LDA on r2SCAN+rVV10 geometries gives a TiN/Hf0.5Zr0.5O2/TiN capacitor (polar Pca2_1 (001) film, (110) electrodes, short-circuited) (8 cation layers, ordered alloy, rock-salt TiN strained to match the film, abrupt interfaces, single domain, polarization referenced to cubic fluorite) (remark: the same calculation in HSE06 missed its lab check) an electron Schottky barrier height with polarization pointing toward the interface of 0.46 eV.
LDA on r2SCAN+rVV10 geometries gives a short-circuited ZrB2(0001)/Al0.75Y0.25N(0001)/ZrB2(0001) capacitor with a wurtzite film and Zr-terminated electrodes (8 cation layers thick, ordered alloy with zigzag minority-cation chains, AlB2-type ZrB2 strained to match the film, abrupt interfaces, single domain) (remark: the same calculation in HSE06 missed its lab check; the electrode is strained by up to 5.6%; carriers spilled into the film in r2SCAN+rVV10, so barriers and fields reflect a pinned band edge, not the interface) a Schottky barrier for electrons Φ_Bn (P away from the contact) of -0.71 eV, an electron Schottky barrier height with polarization pointing toward the interface of 1.24 eV, a hole barrier height for polarization directed away from the interface of 3.47 eV and a depth of the valence-band maximum below the electrode Fermi level (P toward the interface) of 1.53 eV.
PBEsol on r2SCAN+rVV10 geometries predicts that the short-circuited Mo(110)/Pca2_1-Hf0.5Zr0.5O2(001)/Mo(110) heterostructure (8 cation planes thick, ordered alloy, bcc Mo strained to fit the film, single domain, polarization counted from cubic fluorite, with Sn in place of all the outermost cations at its top interface, polarized toward the top interface) (remark: the same calculation in HSE06 missed its lab check; an interface reacted) has a Schottky barrier for electrons Φ_Bn (P away from the contact) of 1.37 eV, an electron Schottky barrier height with polarization pointing toward the interface of 1.54 eV, a hole barrier height for polarization directed away from the interface of 2.70 eV and a depth of the valence-band maximum below the electrode Fermi level (P toward the interface) of 2.52 eV.
r2SCAN+rVV10 gives tetragonal P4mm BaTiO3 (001) grown on a SrO-terminated SrRuO3(001) bottom electrode and capped with a Pt(001) top electrode, in short circuit (17 cation planes, TiO2-terminated, cubic perovskite SrRuO3 and fcc Pt electrodes strained to the film, abrupt single-domain model, P down, away from the top interface) (remark: the same calculation in HSE06 missed its lab check; sensitive to spin; a band edge is near the Fermi level in r2SCAN+rVV10, so carriers may spill into the film) a Schottky barrier for electrons Φ_Bn (P away from the contact) of 0.37 eV, an electron Schottky barrier height with polarization pointing toward the interface of 0.17 eV, a hole barrier height for polarization directed away from the interface of 1.85 eV and a depth of the valence-band maximum below the electrode Fermi level (P toward the interface) of 2.05 eV.